Computed values

DFT-HSE06 run on Zr2AgAuZn4 (Amm2) finished: density of states within about 0.2 eV of the Fermi level = 0.390 states/eV per atom
DFT (LDA) run on CoNi3 (P-6m2), +1.5% biaxial strain in the (0001) plane (remark: doubtful: the average over energy may be far from the value at the Fermi level itself, and can even change the other way) finished: density of states within about 0.2 eV of the Fermi level = 1.401 states/eV per atom
DFT-PBEsol run on D022 VPd₃ (I4/mmm) (remark: not the ground state) finished: density of states within about 0.2 eV of the Fermi level = 0.833 states/eV per atom, mean Fermi velocity = 2.907 10⁵ m/s, spin polarisation near the Fermi level = 22.75 %, largest spin moment on one atom = 0.372 μB
HSE12s run on rhombohedral Cd₆Ni (R3̄) finished: density of states within about 0.2 eV of the Fermi level = 0.232 states/eV per atom
r2SCAN+rVV10 run on rhombohedral Y₄PdAu₂Zn (R3̄m) finished: density of states within about 0.2 eV of the Fermi level = 0.527 states/eV per atom
DFT-r2SCAN run on orthorhombic Zn₃Sn₅ (Pmmm) (remark: doubtful) finished: density of states within about 0.2 eV of the Fermi level = 0.389 states/eV per atom
r2SCAN+D3(BJ) run on orthorhombic AuBi (Pmma) finished: density of states within about 0.2 eV of the Fermi level = 0.495 states/eV per atom
DFT-PBEsol run on tetragonal RhPt₅ (P4/mmm), +3% biaxial strain in the (001) plane finished: density of states within about 0.2 eV of the Fermi level = 1.808 states/eV per atom, energy relative to the unstrained cell = 22.16 meV/atom, mean in-plane stress, positive in tension = 7.311 GPa
DFT-HSE06 run on tetragonal Y₄Ir₃Au (P4/mmm), at 1.5 GPa (remark: doubtful) finished: density of states within about 0.2 eV of the Fermi level = 0.343 states/eV per atom
DFT-PBEsol run on YAgAl (P63/mmc) (remark: doubtful: the average over energy may be far from the value at the Fermi level itself, and can even change the other way) finished: density of states within about 0.2 eV of the Fermi level = 0.657 states/eV per atom
DFT-HSE06 run on tetragonal Mn₈Ge (I4/mmm), -1.6% biaxial strain in the (001) plane finished: density of states within about 0.2 eV of the Fermi level = 0.530 states/eV per atom, energy relative to the unstrained cell = 6.890 meV/atom, mean in-plane stress, positive in tension = -6.449 GPa
DFT-PBEsol run on tetragonal MoCrIr₆ (P4/mmm), -4.5% uniaxial strain along [100] finished: density of states within about 0.2 eV of the Fermi level = 0.667 states/eV per atom, spin polarisation near the Fermi level = 37.06 %, largest spin moment on one atom = 1.865 μB, energy relative to the unstrained cell = 62.61 meV/atom, uniaxial stress, positive in tension = -33.78 GPa